| Crystal | Case | Functional | Remark | Thermochemical threshold energy at 0 K [eV] |
|---|---|---|---|---|
| gas-phase dissociative ionization e⁻ + RuH(iPr-amd)(CO)2 → RuH(CO)2 + iPr-amd⁺ (rearranged) + 2 e⁻ | iPr-amd: N,N'-diisopropylacetamidinato | r2SCAN-D4//ωB97X-D3(BJ) | not checked against measurements | 9.92 |
| process HfCl$_{3}$(NCO)(g) + e⁻ → HfCl$_{2}$(NCO)(g) + Cl⁺(g) + 2e⁻ | - | CCSD(T)//ωB97X-D3(BJ) | not checked against measurements | 18.15 |
| the gas-phase dissociative ionization e⁻ + ZnMe2(NCMe) → ZnMe(NCMe) + CH3⁺ + 2 e⁻ | NCMe: acetonitrile | CCSD(T)//ωB97X-D3(BJ) | not checked against measurements | 13.01 |
| the gas-phase dissociative ionization e⁻ + Zr(NHtBu)(OMe)3 → Zr(OMe)3 + NHtBu⁺ (rearranged) + 2 e⁻ | - | B2GP-PLYP-D3(BJ)//ωB97X-D3(BJ) | not checked against measurements | 9.00 |
| the gas-phase dissociative electron attachment e⁻ + Mo(NtBu)(NH2) → Mo(NtBu) + NH2⁻ | - | CCSD(T)//ωB97X-D3(BJ) | not checked against measurements; a ground state's spin is unsure; spin-contaminated | 3.21 |
| gas-phase electron-impact dissociative ionization of TiCl$_{4}$·py to TiCl$_{4}$⁺ + neutral pyridine, with 2 electrons outgoing | py: pyridine | r2SCAN-D4//ωB97X-D3(BJ) | not checked against measurements | 11.76 |
| gas-phase dissociative ionization e⁻ + WO2(NMe2)2 → WO2(NMe2) + NMe2⁺ (rearranged) + 2 e⁻ | - | r2SCAN-D4//ωB97X-D3(BJ) | not checked against measurements | 9.70 |
| gas-phase dissociative ionization e⁻ + Cr(CO)5(CNMe) → Cr(CO)4(CNMe) + CO⁺ + 2 e⁻ | CNMe: methyl isocyanide | ωB97M-V//ωB97X-D3(BJ) | - | 15.83 |
| the gas-phase dissociative ionization e⁻ + MgCp(NEt2) → MgCp⁺ + NEt2 + 2 e⁻ | - | ωB97M-V//ωB97X-D3(BJ) | not checked against measurements | 9.54 |
| the gas-phase dissociative ionization e⁻ + Ge(NH2)(dmamp) → Ge(dmamp)⁺ + NH2 + 2 e⁻ | dmamp: 1-dimethylamino-2-methyl-2-propoxo | PBE0-D3(BJ)//ωB97X-D3(BJ) | not checked against measurements | 8.57 |
| gas-phase dissociative ionization e⁻ + 1,2,4,5-C6H2F4 → C6H2F3 (SMILES Fc1[c]cc(F)c(F)c1) + F⁺ + 2 e⁻ | parent molecule: 1,2,4,5-tetrafluorobenzene | CCSD(T)//ωB97X-D3(BJ) | - | 22.63 |
| gas-phase dissociative electron attachment e⁻ + CoCp(NMe3) → Co(NMe3) + Cp⁻ | - | B2GP-PLYP-D3(BJ)//ωB97X-D3(BJ) | not checked against measurements | 2.05 |